compound & system & functional & remark & C_Q(¹⁷O) [MHz] & electric field gradient asymmetry parameter \\
\hline
am-InGaZnO₄ & O atom (bonded to 1 Ga and 2 Zn at 1.87 to 1.91 Å), defect-free quenched configuration #2 & DFT (r2SCAN) & such values missed their lab check; a learned potential made the glass & 4.85 & 0.23 \\